Simulation summary

Formula  Case  Functional  Remark  Result
the reaction Mo(PhEt)2* → Mo(cyclo[C(CHCH3)CHCHCHCHCH])(PhEt)* + H* on Mo(110) precovered with 1.1 PhEt per nm²  1.75 nm² cell, PhEt: ethylbenzene  rev-vdW-DF2  this method missed its lab check on clean surfaces' barriers  activation energy from the adsorbed reactant 0.22 eV; ΔΔE_TS (covered − clean, each vs. gas phase) 0.25 eV
the reaction AlH(CH3)I* → Al(CH3)I* + H* on Al-terminated Al3Ti(110)  -  r2SCAN+rVV10//rev-vdW-DF2  the same calculation in rev-vdW-DF2 missed its lab check  activation energy from the adsorbed reactant 0.39 eV; E_TS relative to the gas-phase reactant -1.71 eV
dissociation of adsorbed AlH into adsorbed Al and adsorbed H on Al/Ni-terminated NiAl(110)  -  optB88-vdW//rev-vdW-DF2  the same calculation in rev-vdW-DF2 missed its lab check  activation energy from the adsorbed reactant 0.63 eV
Zn(C2H5)2F(a) → Zn(C2H5)2(a) + F(a) on the Ru(0001) facet  -  optB88-vdW//rev-vdW-DF2  the same calculation in rev-vdW-DF2 missed its lab check; only an estimate, as no saddle converged; a reactant or product has no intact minimum; further bonds break past the saddle  activation energy from the adsorbed reactant 0.07 eV
the reaction SiF3N(CH3)2* → SiF2N(CH3)2* + F* on Si-terminated hexagonal MoSi2(10-11)  -  optB88-vdW//rev-vdW-DF2  the same calculation in rev-vdW-DF2 missed its lab check  activation energy from the adsorbed reactant 1.07 eV; E_TS relative to the gas-phase reactant 0.43 eV
the reaction BH2Cl* → BHCl* + H* on Ir(111)  -  optB88-vdW//rev-vdW-DF2  the same calculation in rev-vdW-DF2 missed its lab check; only an estimate, as no saddle converged  activation energy from the adsorbed reactant 0.20 eV; E_TS relative to the gas-phase reactant -1.71 eV
CHCHC* dissociation to C2H2* + C* over the Si-terminated C54-TiSi2(111) slab  -  r2SCAN+rVV10//rev-vdW-DF2  the same calculation in rev-vdW-DF2 missed its lab check; the saddle has no imaginary mode on a rigid slab  activation energy from the adsorbed reactant 1.25 eV
CHNH2* dissociation into NH2* and CH* on the Co/Si-terminated CoSi2(110) surface  -  r2SCAN+rVV10//rev-vdW-DF2  the same calculation in rev-vdW-DF2 missed its lab check  activation energy from the adsorbed reactant 1.30 eV
SiCl3N(C(CH3)(NCH(CH3)2))(CH(CH3)2)* → SiCl2N(C(CH3)(NCH(CH3)2))(CH(CH3)2)* + Cl* on the Ni/Si-terminated NiSi(111) surface  -  rev-vdW-DF2  this method missed its lab check; a lower, chelated state may have been missed  activation energy from the adsorbed reactant 0.55 eV
Ir(CH3)(CO)3* dissociation into Ir(CO)3* and CH3* on the Al/Ir-terminated IrAl(110) surface  -  RPBE//rev-vdW-DF2  -  activation energy from the adsorbed reactant 1.23 eV
cyclo[CH2CH2CH2CH2CH2]* → cyclo[CH2CH2CH2CH2CH]* + H* on N/Ti-terminated TiN(100)  -  rev-vdW-DF2  this method missed its lab check  activation energy from the adsorbed reactant 1.38 eV; E_TS relative to the gas-phase reactant 0.92 eV
reaction ring-C6* → chain-C6* on Al-terminated θ-CuAl2(001)  chain-C6: a chain of bare carbon atoms, ring-C6: a ring of bare carbon atoms  rev-vdW-DF2  this method missed its lab check; the surface itself rearranges  activation energy from the adsorbed reactant 1.25 eV
the reaction SiCl3F* → SiCl3* + F* on Si-terminated NiSi2(111)  -  r2SCAN+rVV10//rev-vdW-DF2  the same calculation in rev-vdW-DF2 missed its lab check; only an estimate, as no saddle converged  activation energy from the adsorbed reactant 0.89 eV; E_TS relative to the gas-phase reactant 0.48 eV
reaction TaCl* → Ta* + Cl* on N-terminated ε-TaN(10-11)  -  rev-vdW-DF2  this method missed its lab check  activation energy from the adsorbed reactant 0.74 eV
SiFI3* → SiI3* + F* step on the Si-terminated RhSi(011) slab (MnP prototype, axes b < a < c)  -  RPBE//rev-vdW-DF2  the path may rise further; only an estimate, as no saddle converged; a reactant or product has no intact minimum; further bonds break past the saddle; the reactant is unbound in this method, so this means little  activation energy from the adsorbed reactant 0.47 eV
*CH3O → *HCHO + *H on RuAl(100) (Al-terminated)  -  optB88-vdW//rev-vdW-DF2  the same calculation in rev-vdW-DF2 missed its lab check; a structure isn't fully relaxed  activation energy from the adsorbed reactant 1.42 eV
reaction CN* → C* + N* on Rh(111) precovered with 5.0 CH3C per nm²  simulation cell of 1.01 nm² in the surface plane  rev-vdW-DF2  this method missed its lab check on clean surfaces' barriers; the barrier may be too low, as DFT didn't follow the whole path  activation energy from the adsorbed reactant 1.94 eV; reverse barrier height, E_b,rev, from products at infinite separation on the surface 1.91 eV; ΔΔE_TS (covered − clean, each vs. gas phase) 0.36 eV
(CH3)3CNH2* → CH3C(CH3)CH3* + NH2* on the Mo/N-terminated β-Mo2N(001) surface  -  r2SCAN+rVV10//rev-vdW-DF2  the same calculation in rev-vdW-DF2 missed its lab check  activation energy from the adsorbed reactant 1.38 eV; E_TS relative to the gas-phase reactant -0.37 eV
elementary step SiHF* + * → SiH* + F* on tetragonal WSi2(112) with Si termination  -  RPBE//rev-vdW-DF2  the surface itself rearranges  activation energy from the adsorbed reactant 0.67 eV
splitting of surface-bound BN into adsorbed boron and nitrogen atoms on Al/Co-terminated CoAl(110)  -  RPBE//rev-vdW-DF2  -  activation energy from the adsorbed reactant 1.57 eV
dissociation step *SiCl2CH3 → *CH3 + *SiCl2 on the (111) facet of Cu  -  r2SCAN+rVV10//rev-vdW-DF2  the same calculation in rev-vdW-DF2 missed its lab check  activation energy from the adsorbed reactant 1.28 eV
elementary step CH3CH* + * → CH3* + CH* on Al-terminated Al3Ta(110)  -  RPBE//rev-vdW-DF2  -  activation energy from the adsorbed reactant 1.57 eV
elementary step CH2OH* + * → CH2* + OH* on Si-terminated Mo3Si(110)  -  optB88-vdW//rev-vdW-DF2  the same calculation in rev-vdW-DF2 missed its lab check  activation energy from the adsorbed reactant 0.47 eV
the reaction CCCCC* → CCC* + C2* on Si-terminated IrSi(011) (axes b < a < c)  -  optB88-vdW//rev-vdW-DF2  the same calculation in rev-vdW-DF2 missed its lab check  activation energy from the adsorbed reactant 1.47 eV